Relaxed structures from a DFT study of these cases:
- atomic O on the Si/Ti-terminated C54-TiSi2(131) surface; axes a < b < c, 1.4 O atoms/nm²
- subsurface interstitial O under the Si/Ti-terminated C54-TiSi2(131) surface; axes a < b < c, 1.4 O atoms/nm²
- inward diffusion of O at the Si/Ti-terminated C54-TiSi2(131) surface; axes a < b < c, 1.4 O atoms/nm²
- outward diffusion of O at the Si/Ti-terminated C54-TiSi2(131) surface; axes a < b < c, 1.4 O atoms/nm²
- the transition state for diffusion of O into the Si/Ti-terminated C54-TiSi2(131) surface; axes a < b < c, 1.4 O atoms/nm²

They can include metastable forms, forms that only their symmetry keeps from distorting, and reference structures, such as a clean host or a free molecule. Many lattices were held, and may come from another functional. Learned potentials proposed many of the starting structures, and made any amorphous part.

A slab (1 O, 40 Si and 20 Ti atoms), relaxed in rev-vdW-DF2 with the first 18 atoms held:
61
Lattice="8.3057 0 0 -4.139 8.8658 0 0 0 23.3" pbc="T T F"
Si -1.577 3.965 5.5
Si 1.216 3.954 5.54
Ti 3.972 3.96 5.52
Ti -2.25 8.393 5.52
Si 0.507 8.398 5.5
Si 3.299 8.387 5.54
Si 0.493 1.588 6.075
Si 3.285 1.577 6.115
Ti 6.042 1.582 6.095
Ti -0.18 6.015 6.095
Si 2.576 6.021 6.075
Si 5.368 6.01 6.115
Ti -0.194 3.316 7.821
Si 2.562 3.321 7.801
Si 5.355 3.31 7.841
Si -0.868 7.743 7.841
Ti 1.889 7.749 7.821
Si 4.646 7.754 7.801
Si 4.609 0.957 8.325
Si -1.614 5.389 8.321
Ti 1.865 0.941 8.367
Si 7.422 0.93 8.384
Si 1.201 5.363 8.383
Ti 3.948 5.373 8.366
Si 1.186 2.659 10.135
Ti 3.949 2.674 10.105
Si 6.707 2.665 10.091
Ti -2.27 7.104 10.105
Si 0.483 7.098 10.09
Si 3.266 7.093 10.136
Si 0.462 0.301 10.666
Si 3.254 0.299 10.689
Ti 6.004 0.293 10.685
Ti -0.213 4.725 10.682
Si 2.543 4.738 10.666
Si 5.332 4.735 10.677
Ti -0.203 2.023 12.434
Si 2.552 2.044 12.389
Si 5.332 2.024 12.428
Ti 1.874 6.451 12.443
Si 4.627 6.483 12.372
Si -0.883 6.437 12.45
Si -1.631 4.069 12.942
Si 0.453 8.512 12.911
Ti 3.932 4.118 12.974
Ti -2.288 8.542 12.99
Si 1.207 4.059 13.052
Si 3.299 8.486 13.055
Si 6.614 1.456 14.568
Ti -2.332 5.785 14.635
Ti 3.961 1.333 14.733
Si 1.154 1.387 14.734
Si 0.368 5.832 14.681
Si 3.27 5.838 14.762
Ti -0.272 3.43 15.24
Si 2.539 3.477 15.23
Si -1.108 7.797 15.206
Ti 1.729 7.956 15.244
Si 5.246 3.5 15.301
Si 4.545 7.891 15.329
O 0.007 8.708 16.125

A slab (1 O, 40 Si and 20 Ti atoms), relaxed in rev-vdW-DF2 with the first 18 atoms held:
61
Lattice="8.3057 0 0 -4.139 8.8658 0 0 0 23.3" pbc="T T F"
Si -1.577 3.965 5.5
Si 1.216 3.954 5.54
Ti 3.972 3.96 5.52
Ti -2.25 8.393 5.52
Si 0.507 8.398 5.5
Si 3.299 8.387 5.54
Si 0.493 1.588 6.075
Si 3.285 1.577 6.115
Ti 6.042 1.582 6.095
Ti -0.18 6.015 6.095
Si 2.576 6.021 6.075
Si 5.368 6.01 6.115
Ti -0.194 3.316 7.821
Si 2.562 3.321 7.801
Si 5.355 3.31 7.841
Si -0.868 7.743 7.841
Ti 1.889 7.749 7.821
Si 4.646 7.754 7.801
Si 4.607 0.956 8.332
Si -1.609 5.385 8.32
Ti 1.869 0.945 8.364
Si 7.421 0.932 8.372
Si 1.201 5.363 8.39
Ti 3.948 5.373 8.373
Si 1.196 2.667 10.146
Ti 3.945 2.671 10.108
Si 6.716 2.658 10.099
Ti -2.269 7.099 10.089
Si 0.476 7.101 10.089
Si 3.268 7.109 10.119
Si 0.474 0.31 10.643
Si 3.255 0.298 10.711
Ti 5.999 0.302 10.679
Ti -0.216 4.722 10.694
Si 2.553 4.735 10.695
Si 5.351 4.717 10.65
Si 4.744 6.478 12.282
Ti -0.225 2.014 12.439
Si 2.538 2.074 12.418
Ti 1.886 6.43 12.438
Si 5.309 2.022 12.481
Si -0.867 6.409 12.48
Si -1.66 4.062 12.948
Si 0.458 8.455 12.949
Si 3.346 8.515 12.93
Ti -2.258 8.514 12.962
Si 1.095 4.035 13.104
Ti 3.812 4.243 13.141
O 2.86 5.983 14.16
Si 6.592 1.316 14.615
Ti 3.964 1.315 14.675
Si 1.239 1.35 14.739
Ti -2.314 5.78 14.664
Si 0.195 5.793 14.984
Ti 1.984 7.602 15.019
Ti -0.348 3.381 15.248
Si 5.221 3.462 15.308
Si -0.997 7.895 15.331
Si -3.572 7.952 15.32
Si 2.473 3.301 15.426
Si 3.532 5.537 15.727

A slab (1 O, 40 Si and 20 Ti atoms), relaxed in rev-vdW-DF2 with the first 18 atoms held:
61
Lattice="8.3057 0 0 -4.139 8.8658 0 0 0 23.3" pbc="T T F"
Si -1.577 3.965 5.5
Si 1.216 3.954 5.54
Ti 3.972 3.96 5.52
Ti -2.25 8.393 5.52
Si 0.507 8.398 5.5
Si 3.299 8.387 5.54
Si 0.493 1.588 6.075
Si 3.285 1.577 6.115
Ti 6.042 1.582 6.095
Ti -0.18 6.015 6.095
Si 2.576 6.021 6.075
Si 5.368 6.01 6.115
Ti -0.194 3.316 7.821
Si 2.562 3.321 7.801
Si 5.355 3.31 7.841
Si -0.868 7.743 7.841
Ti 1.889 7.749 7.821
Si 4.646 7.754 7.801
Si 4.607 0.949 8.321
Si -1.612 5.39 8.332
Ti 3.953 5.378 8.341
Ti 1.862 0.941 8.378
Si 7.426 0.928 8.388
Si 1.188 5.373 8.364
Si 1.193 2.675 10.137
Ti 3.948 2.651 10.093
Si 6.707 2.653 10.107
Ti -2.282 7.11 10.123
Si 0.468 7.097 10.092
Si 3.294 7.135 10.106
Si 2.622 4.792 10.527
Si 0.469 0.332 10.717
Si 3.25 0.278 10.678
Ti 6.002 0.274 10.703
Ti -0.216 4.733 10.722
Si 5.349 4.717 10.695
Ti 1.882 6.484 12.344
Si 2.608 1.948 12.388
Si 4.59 6.467 12.388
Si 5.322 1.951 12.486
Si -0.893 6.413 12.537
Ti -0.225 2.03 12.584
Si 1.411 4.038 12.592
Si -1.775 4.088 12.917
Ti 3.927 4.06 12.934
Si 0.406 8.448 12.944
Ti -2.332 8.496 13.039
Si 3.261 8.48 13.073
O 0.662 3.504 14.003
Ti 3.868 1.302 14.642
Si 3.031 5.711 14.667
Ti -2.412 5.771 14.707
Si 6.51 1.35 14.769
Si 1.278 1.191 15.212
Si 5.217 3.394 15.247
Ti 1.65 7.8 15.197
Si 4.42 7.821 15.256
Ti -0.458 3.374 15.416
Si -1.143 7.943 15.388
Si 2.806 3.439 15.496
Si 0.019 5.91 15.665

A slab (1 O, 40 Si and 20 Ti atoms), relaxed in rev-vdW-DF2 with the first 18 atoms held:
61
Lattice="8.3057 0 0 -4.139 8.8658 0 0 0 23.3" pbc="T T F"
Si -1.577 3.965 5.5
Si 1.216 3.954 5.54
Ti 3.972 3.96 5.52
Ti -2.25 8.393 5.52
Si 0.507 8.398 5.5
Si 3.299 8.387 5.54
Si 0.493 1.588 6.075
Si 3.285 1.577 6.115
Ti 6.042 1.582 6.095
Ti -0.18 6.015 6.095
Si 2.576 6.021 6.075
Si 5.368 6.01 6.115
Ti -0.194 3.316 7.821
Si 2.562 3.321 7.801
Si 5.355 3.31 7.841
Si -0.868 7.743 7.841
Ti 1.889 7.749 7.821
Si 4.646 7.754 7.801
Si 4.611 0.958 8.331
Si -1.611 5.388 8.316
Ti 1.871 0.944 8.367
Si 7.421 0.931 8.372
Si 1.201 5.362 8.386
Ti 3.945 5.373 8.369
Si 1.204 2.665 10.145
Ti 3.947 2.672 10.111
Si 6.71 2.653 10.093
Ti -2.27 7.099 10.097
Si 0.494 7.095 10.084
Si 3.264 7.11 10.125
Si 0.478 0.311 10.644
Si 5.358 4.712 10.638
Si 3.272 0.297 10.72
Ti 6.004 0.3 10.689
Ti -0.222 4.718 10.679
Si 2.56 4.741 10.696
Si 4.7 6.475 12.249
Ti -0.247 2.005 12.416
Si 2.563 2.078 12.411
Si -0.883 6.437 12.409
Si 5.336 2.018 12.501
Ti 1.906 6.412 12.493
Si 3.355 8.479 12.95
Si 1.06 4.038 12.972
Si -1.672 4.083 12.951
Ti -2.239 8.517 12.954
Si 0.477 8.481 12.968
Ti 3.838 4.209 13.16
O 2.999 5.746 14.307
Si 1.227 1.437 14.621
Ti -2.441 5.862 14.642
Si 6.631 1.315 14.69
Ti 3.953 1.363 14.703
Si 0.141 5.85 14.786
Ti 2.106 7.561 15.057
Ti -0.23 3.432 15.232
Si 5.412 3.433 15.251
Si -3.554 8.121 15.287
Si -0.997 7.933 15.355
Si 2.241 5.134 15.835
Si 2.333 2.806 16.172

A slab (1 O, 40 Si and 20 Ti atoms), relaxed in rev-vdW-DF2 with the first 18 atoms held:
61
Lattice="8.3057 0 0 -4.139 8.8658 0 0 0 23.3" pbc="T T F"
Si -1.577 3.965 5.5
Si 1.216 3.954 5.54
Ti 3.972 3.96 5.52
Ti -2.25 8.393 5.52
Si 0.507 8.398 5.5
Si 3.299 8.387 5.54
Si 0.493 1.588 6.075
Si 3.285 1.577 6.115
Ti 6.042 1.582 6.095
Ti -0.18 6.015 6.095
Si 2.576 6.021 6.075
Si 5.368 6.01 6.115
Ti -0.194 3.316 7.821
Si 2.562 3.321 7.801
Si 5.355 3.31 7.841
Si -0.868 7.743 7.841
Ti 1.889 7.749 7.821
Si 4.646 7.754 7.801
Si 4.609 0.951 8.309
Si -1.602 5.378 8.328
Ti 1.864 0.94 8.36
Si 7.419 0.93 8.379
Si 1.196 5.365 8.403
Ti 3.955 5.377 8.397
Si 1.187 2.675 10.126
Ti 3.933 2.658 10.093
Si 6.697 2.656 10.105
Ti -2.296 7.124 10.051
Si 0.455 7.086 10.136
Si 3.268 7.096 10.164
Si 0.42 0.356 10.628
Si 3.267 0.329 10.679
Ti 5.995 0.284 10.677
Si 5.331 4.647 10.689
Ti -0.209 4.697 10.726
Si 2.552 4.746 10.692
O -2.329 6.931 12.054
Si 5.315 2.009 12.444
Si 2.542 2.1 12.355
Ti -0.218 2.046 12.458
Ti 1.882 6.455 12.488
Si -0.759 6.286 12.732
Si 4.48 6.472 12.896
Si 0.422 8.499 12.929
Si -1.708 4.072 12.997
Ti 3.921 4.097 13.039
Si 3.243 8.551 13.018
Ti -2.255 8.667 13.017
Si 1.207 4.052 13.108
Ti 3.902 1.377 14.645
Si 6.545 1.432 14.675
Si 1.155 1.403 14.789
Ti -2.235 5.714 14.914
Si 0.437 5.808 14.918
Si 3.228 5.717 15.017
Si 4.627 7.849 15.217
Ti 1.831 7.879 15.23
Ti -0.312 3.404 15.272
Si 2.491 3.419 15.317
Si -0.911 7.902 15.285
Si 5.21 3.43 15.377

A slab (1 O, 40 Si and 20 Ti atoms), relaxed in rev-vdW-DF2 with the first 18 atoms held:
61
Lattice="8.3057 0 0 -4.139 8.8658 0 0 0 23.3" pbc="T T F"
Si -1.577 3.965 5.5
Si 1.216 3.954 5.54
Ti 3.972 3.96 5.52
Ti -2.25 8.393 5.52
Si 0.507 8.398 5.5
Si 3.299 8.387 5.54
Si 0.493 1.588 6.075
Si 3.285 1.577 6.115
Ti 6.042 1.582 6.095
Ti -0.18 6.015 6.095
Si 2.576 6.021 6.075
Si 5.368 6.01 6.115
Ti -0.194 3.316 7.821
Si 2.562 3.321 7.801
Si 5.355 3.31 7.841
Si -0.868 7.743 7.841
Ti 1.889 7.749 7.821
Si 4.646 7.754 7.801
Si 4.58 0.965 8.287
Si -1.617 5.387 8.331
Ti 1.861 0.936 8.395
Si 7.441 0.93 8.366
Si 1.208 5.36 8.385
Ti 3.949 5.369 8.368
Si 0.447 7.093 10.043
Ti 3.967 2.645 10.135
Si 6.725 2.683 10.1
Ti -2.285 7.119 10.1
Si 3.284 7.064 10.12
Si 1.178 2.649 10.163
Ti 5.985 0.322 10.584
Si 0.429 0.301 10.714
Si 3.245 0.289 10.734
Ti -0.201 4.731 10.707
Si 2.547 4.697 10.661
Si 5.341 4.737 10.699
Si 2.534 2.054 12.43
Ti 1.903 6.39 12.428
Si -0.894 6.47 12.421
Si 4.599 6.519 12.364
O 1.883 8.407 12.403
Ti -0.218 2.044 12.521
Si 5.319 2.127 12.508
Si -1.646 4.117 12.98
Ti 3.888 4.162 13.002
Ti -2.313 8.553 13.042
Si 1.175 4.072 13.14
Si 0.358 8.338 13.362
Si 3.386 8.478 13.464
Ti 3.901 1.438 14.712
Si 6.505 1.472 14.696
Ti -2.286 5.88 14.656
Si 0.349 5.937 14.807
Si 3.32 5.9 14.806
Si 1.218 1.436 14.854
Ti -0.324 3.488 15.271
Si 2.487 3.553 15.319
Si 5.188 3.593 15.286
Ti 1.827 7.883 15.532
Si -1.089 8.021 15.511
Si -3.657 7.911 15.568

A slab (1 O, 40 Si and 20 Ti atoms), relaxed in rev-vdW-DF2 with the first 18 atoms held:
61
Lattice="8.3057 0 0 -4.139 8.8658 0 0 0 23.3" pbc="T T F"
Si -1.577 3.965 5.5
Si 1.216 3.954 5.54
Ti 3.972 3.96 5.52
Ti -2.25 8.393 5.52
Si 0.507 8.398 5.5
Si 3.299 8.387 5.54
Si 0.493 1.588 6.075
Si 3.285 1.577 6.115
Ti 6.042 1.582 6.095
Ti -0.18 6.015 6.095
Si 2.576 6.021 6.075
Si 5.368 6.01 6.115
Ti -0.194 3.316 7.821
Si 2.562 3.321 7.801
Si 5.355 3.31 7.841
Si -0.868 7.743 7.841
Ti 1.889 7.749 7.821
Si 4.646 7.754 7.801
Ti 1.856 0.948 8.345
Si 4.624 0.992 8.293
Si -1.607 5.386 8.335
Si 7.418 0.935 8.395
Si 1.216 5.352 8.373
Ti 3.956 5.371 8.386
Si 1.124 2.706 10.069
Si 6.705 2.685 10.106
Si 0.613 7.025 10.112
Ti -2.279 7.094 10.095
Si 3.295 7.097 10.148
Ti 3.944 2.654 10.184
Si 3.386 0.154 10.395
Si 0.433 0.332 10.649
Ti 6.038 0.306 10.713
Ti -0.21 4.745 10.719
Si 2.564 4.731 10.749
Si 5.346 4.736 10.72
O 2.868 1.323 11.559
Si -0.845 6.545 12.448
Si 4.674 6.571 12.403
Ti -0.192 2.12 12.467
Si 5.418 2.086 12.524
Ti 1.934 6.541 12.481
Si 2.485 2.299 12.918
Ti -2.23 8.66 12.892
Si -1.594 4.174 12.998
Si 0.539 8.574 13.046
Si 1.141 4.24 13.074
Ti 3.996 4.235 13.084
Si 3.346 8.582 13.072
Si 6.663 1.529 14.693
Ti -2.248 5.935 14.676
Si 0.4 5.979 14.746
Ti 4.042 1.473 14.784
Si 3.321 5.934 14.797
Si 1.317 1.423 14.925
Si -3.648 8.014 15.246
Ti -0.201 3.545 15.286
Si 5.364 3.616 15.344
Ti 1.874 7.974 15.288
Si -1.004 8.07 15.307
Si 2.568 3.567 15.389

A slab (1 O, 40 Si and 20 Ti atoms), relaxed in rev-vdW-DF2 with the first 18 atoms held:
61
Lattice="8.3057 0 0 -4.139 8.8658 0 0 0 23.3" pbc="T T F"
Si -1.577 3.965 5.5
Si 1.216 3.954 5.54
Ti 3.972 3.96 5.52
Ti -2.25 8.393 5.52
Si 0.507 8.398 5.5
Si 3.299 8.387 5.54
Si 0.493 1.588 6.075
Si 3.285 1.577 6.115
Ti 6.042 1.582 6.095
Ti -0.18 6.015 6.095
Si 2.576 6.021 6.075
Si 5.368 6.01 6.115
Ti -0.194 3.316 7.821
Si 2.562 3.321 7.801
Si 5.355 3.31 7.841
Si -0.868 7.743 7.841
Ti 1.889 7.749 7.821
Si 4.646 7.754 7.801
Si 4.609 0.956 8.322
Si -1.616 5.389 8.325
Ti 1.866 0.941 8.359
Si 7.42 0.933 8.382
Si 1.199 5.366 8.384
Ti 3.95 5.373 8.365
Si 1.182 2.661 10.124
Ti 3.949 2.676 10.108
Si 6.698 2.672 10.094
Ti -2.273 7.107 10.108
Si 0.486 7.102 10.094
Si 3.268 7.094 10.134
Si 0.464 0.302 10.66
Si 3.259 0.298 10.678
Ti 6.015 0.294 10.69
Ti -0.212 4.725 10.676
Si 2.549 4.734 10.663
Si 5.328 4.737 10.701
Ti -0.221 2.028 12.427
Si 2.544 2.031 12.378
Si -0.872 6.444 12.428
Si 4.625 6.444 12.446
Ti 1.865 6.452 12.428
Si 5.338 2.017 12.467
Si -1.661 4.099 12.931
Ti -2.283 8.52 12.939
Si 1.194 4.063 13.008
Ti 3.916 4.093 12.998
Si 0.454 8.505 12.959
Si 3.285 8.473 13.013
Si 6.629 1.349 14.607
Si 0.394 5.852 14.65
Si 1.214 1.37 14.691
Ti 3.96 1.399 14.667
Ti -2.258 5.826 14.715
Si 3.338 5.707 15.079
Ti -0.306 3.432 15.194
Si 2.411 3.438 15.158
Ti 1.867 7.825 15.232
Si -3.685 7.979 15.17
Si -0.938 7.947 15.263
Si 5.242 3.516 15.412
O 4.713 5.095 16.111

A slab (1 O, 40 Si and 20 Ti atoms), relaxed in rev-vdW-DF2 with the first 18 atoms held:
61
Lattice="8.3057 0 0 -4.139 8.8658 0 0 0 23.3" pbc="T T F"
Si -1.577 3.965 5.5
Si 1.216 3.954 5.54
Ti 3.972 3.96 5.52
Ti -2.25 8.393 5.52
Si 0.507 8.398 5.5
Si 3.299 8.387 5.54
Si 0.493 1.588 6.075
Si 3.285 1.577 6.115
Ti 6.042 1.582 6.095
Ti -0.18 6.015 6.095
Si 2.576 6.021 6.075
Si 5.368 6.01 6.115
Ti -0.194 3.316 7.821
Si 2.562 3.321 7.801
Si 5.355 3.31 7.841
Si -0.868 7.743 7.841
Ti 1.889 7.749 7.821
Si 4.646 7.754 7.801
Si 4.608 0.955 8.318
Si -1.615 5.389 8.328
Ti 1.863 0.943 8.362
Si 7.42 0.93 8.38
Si 1.202 5.365 8.383
Ti 3.947 5.375 8.366
Si 1.192 2.677 10.126
Ti 3.946 2.674 10.093
Si 6.718 2.659 10.099
Ti -2.273 7.101 10.118
Si 0.499 7.097 10.081
Si 3.278 7.102 10.144
Si 0.473 0.314 10.657
Si 3.281 0.285 10.676
Ti 6.011 0.297 10.699
Ti -0.218 4.733 10.684
Si 2.548 4.747 10.664
Si 5.355 4.711 10.668
Si 2.513 2.029 12.252
Si 4.649 6.459 12.325
Ti 1.855 6.462 12.426
Ti -0.187 2.024 12.466
Si 5.343 2.034 12.45
Si -0.868 6.445 12.462
Si 0.448 8.539 12.936
Si -1.619 4.077 12.966
Si 1.133 4.112 13.005
Ti -2.281 8.528 12.968
Si 3.267 8.49 13.047
Ti 3.928 4.077 13.154
Ti 3.867 1.501 14.645
Si 3.382 6.172 14.573
O 2.907 3.351 14.691
Ti -2.312 5.834 14.657
Si 1.01 1.227 14.766
Si 6.61 1.417 14.753
Si 0.421 5.854 14.782
Ti -0.214 3.438 15.236
Si -0.912 7.943 15.211
Ti 1.778 7.935 15.262
Si 5.55 3.46 15.389
Si -3.575 7.891 15.53
Si 2.187 2.825 16.163

A slab (1 O, 40 Si and 20 Ti atoms), relaxed in rev-vdW-DF2 with the first 18 atoms held:
61
Lattice="8.3057 0 0 -4.139 8.8658 0 0 0 23.3" pbc="T T F"
Si -1.577 3.965 5.5
Si 1.216 3.954 5.54
Ti 3.972 3.96 5.52
Ti -2.25 8.393 5.52
Si 0.507 8.398 5.5
Si 3.299 8.387 5.54
Si 0.493 1.588 6.075
Si 3.285 1.577 6.115
Ti 6.042 1.582 6.095
Ti -0.18 6.015 6.095
Si 2.576 6.021 6.075
Si 5.368 6.01 6.115
Ti -0.194 3.316 7.821
Si 2.562 3.321 7.801
Si 5.355 3.31 7.841
Si -0.868 7.743 7.841
Ti 1.889 7.749 7.821
Si 4.646 7.754 7.801
Si 4.607 0.955 8.327
Si -1.616 5.39 8.323
Ti 1.865 0.94 8.367
Si 7.424 0.929 8.383
Si 1.2 5.364 8.386
Ti 3.947 5.373 8.366
Si 1.189 2.664 10.134
Ti 3.95 2.672 10.107
Si 6.711 2.66 10.097
Ti -2.272 7.109 10.105
Si 0.484 7.101 10.095
Si 3.266 7.099 10.13
Si 0.458 0.31 10.668
Si 3.256 0.3 10.692
Ti 6.003 0.291 10.679
Ti -0.216 4.727 10.678
Si 2.555 4.742 10.665
Si 5.341 4.729 10.677
Si 2.548 2.046 12.397
Si 5.346 2.006 12.45
Si -0.877 6.449 12.439
Ti 1.87 6.463 12.438
Si 4.627 6.475 12.364
Ti -0.208 2.021 12.468
Si -1.623 4.09 12.914
Si 0.441 8.512 12.944
Si 1.177 4.072 12.985
Ti 3.936 4.102 12.994
Ti -2.298 8.532 12.957
Si 3.286 8.488 13.035
Ti -2.291 5.832 14.628
Si 1.23 1.391 14.718
Ti 3.933 1.389 14.69
Si 6.6 1.413 14.696
Si 0.345 5.871 14.659
Si 3.314 5.869 14.693
Ti -0.241 3.445 15.229
Si -3.689 7.925 15.244
Ti 1.805 7.869 15.225
Si 5.324 3.514 15.263
Si 2.459 3.587 15.276
Si -0.981 7.948 15.275
O 3.88 2.887 16.15

A slab (1 O, 40 Si and 20 Ti atoms), relaxed in rev-vdW-DF2 with the first 18 atoms held:
61
Lattice="8.3057 0 0 -4.139 8.8658 0 0 0 23.3" pbc="T T F"
Si -1.577 3.965 5.5
Si 1.216 3.954 5.54
Ti 3.972 3.96 5.52
Ti -2.25 8.393 5.52
Si 0.507 8.398 5.5
Si 3.299 8.387 5.54
Si 0.493 1.588 6.075
Si 3.285 1.577 6.115
Ti 6.042 1.582 6.095
Ti -0.18 6.015 6.095
Si 2.576 6.021 6.075
Si 5.368 6.01 6.115
Ti -0.194 3.316 7.821
Si 2.562 3.321 7.801
Si 5.355 3.31 7.841
Si -0.868 7.743 7.841
Ti 1.889 7.749 7.821
Si 4.646 7.754 7.801
Si 4.603 0.957 8.319
Si -1.62 5.387 8.317
Ti 1.864 0.939 8.353
Si 7.43 0.933 8.375
Si 1.204 5.363 8.389
Ti 3.944 5.38 8.366
Si 6.703 2.708 10.028
Si 1.219 2.678 10.103
Ti -2.274 7.091 10.109
Si 0.481 7.107 10.103
Ti 3.99 2.644 10.153
Si 3.268 7.097 10.166
Si 0.493 0.292 10.607
Si 3.241 0.289 10.72
Ti 6.019 0.312 10.682
Ti -0.205 4.722 10.705
Si 2.557 4.733 10.683
Si 5.336 4.728 10.7
Ti -0.098 2.09 12.331
Si 2.493 2.046 12.418
Si 4.537 6.478 12.356
Si 5.078 1.901 12.534
Si -0.98 6.4 12.454
Ti 1.827 6.458 12.472
O 6.624 0.996 12.589
Si -1.663 4.033 12.979
Ti 3.921 4.084 13.032
Ti -2.402 8.529 12.984
Si 1.209 4.108 13.111
Si 0.271 8.406 13.072
Si 3.277 8.455 13.415
Ti 3.861 1.351 14.733
Ti -2.379 5.802 14.654
Si 0.265 5.849 14.687
Si 1.093 1.348 14.798
Si 3.26 5.848 14.783
Ti -0.319 3.419 15.244
Si 5.314 3.419 15.243
Si 2.426 3.461 15.265
Si -1.078 7.913 15.296
Ti 1.696 7.851 15.327
Si 4.601 7.896 15.52
Si 6.468 1.382 15.571

A slab (1 O, 40 Si and 20 Ti atoms), relaxed in rev-vdW-DF2 with the first 18 atoms held:
61
Lattice="8.3057 0 0 -4.139 8.8658 0 0 0 23.3" pbc="T T F"
Si -1.577 3.965 5.5
Si 1.216 3.954 5.54
Ti 3.972 3.96 5.52
Ti -2.25 8.393 5.52
Si 0.507 8.398 5.5
Si 3.299 8.387 5.54
Si 0.493 1.588 6.075
Si 3.285 1.577 6.115
Ti 6.042 1.582 6.095
Ti -0.18 6.015 6.095
Si 2.576 6.021 6.075
Si 5.368 6.01 6.115
Ti -0.194 3.316 7.821
Si 2.562 3.321 7.801
Si 5.355 3.31 7.841
Si -0.868 7.743 7.841
Ti 1.889 7.749 7.821
Si 4.646 7.754 7.801
Si 4.609 0.953 8.325
Si -1.614 5.387 8.322
Ti 1.861 0.944 8.358
Si 7.424 0.931 8.382
Si 1.2 5.363 8.386
Ti 3.949 5.373 8.371
Si 1.186 2.669 10.13
Ti 3.94 2.676 10.096
Si 6.716 2.663 10.091
Ti -2.27 7.101 10.109
Si 0.483 7.096 10.088
Si 3.272 7.093 10.136
Si 0.471 0.332 10.636
Si 3.257 0.297 10.693
Ti 6.01 0.297 10.669
Ti -0.212 4.722 10.688
Si 2.55 4.735 10.685
Si 5.349 4.712 10.684
Si 2.526 2.048 12.384
Si 5.28 2.043 12.357
Si 4.686 6.415 12.374
Ti 1.858 6.463 12.435
Ti -0.221 1.982 12.503
Si -0.869 6.424 12.456
Si 3.328 8.425 12.857
Si 0.39 8.539 12.889
Si -1.624 4.031 12.993
Ti 3.937 4.096 13.011
Ti -2.3 8.521 12.951
Si 1.206 4.064 13.078
O 6.895 0.747 14.11
Ti 3.947 1.431 14.685
Ti -2.249 5.839 14.652
Si 0.38 5.938 14.685
Si 3.355 5.946 14.699
Si 1.281 1.43 14.768
Ti 1.851 8.034 15.081
Ti -0.202 3.537 15.271
Si 5.331 3.522 15.286
Si 2.538 3.55 15.272
Si -0.959 7.988 15.267
Si -3.519 7.914 15.403
Si 6.618 1.527 15.756
